{"formula": "Cd4LaGd3Pd8", "sg": "Pm-3m", "xc": "DFT-PBEsol", "remark": "doubtful: the cell and its end members may not have kept one structure", "ΔH_mix relative to CdLaPd2 (R-3m) and CdGdPd2 (R-3m) [meV/atom]": 14.01}